Computed values

At the LAK on r2SCAN geometries level, 4H-SiC (P63mc) at a substitutional Bi doping level of 7.6×10²⁰/cm³ (1.56% of C lattice sites) (periodically repeated neutral dopants, h site coordinated by 4 Si, r2SCAN lattice constants of the pristine host, site symmetry 3m, no SOC) (remark: not checked against measurements; another form is close in energy, and other methods may prefer it; its carriers are neither clearly free nor bound; the valence band edge is ill-defined) shows a calculated mean energy of the Bi p level in the gap above the valence band edge of 0.28 eV, a calculated Bi p in-gap band minimum above the valence-band edge of 0.00 eV, a calculated E_top(Bi p gap level) − E_VBM of 0.60 eV, a degree of filling of the bismuth p level in the forbidden gap of 100 % and a Bi share of the in-gap Bi p level of 29 %.